Calculated properties

Compound	Space group	Case	Method	Remark	top zone-centre optical mode [cm^-1]
Zn2SbBr	P3m1	on the lattice of Zn2AsBr	PBE+D3(BJ)	without LO-TO splitting	262
β-tin selenide	-	-	rev-vdW-DF2	without LO-TO splitting	159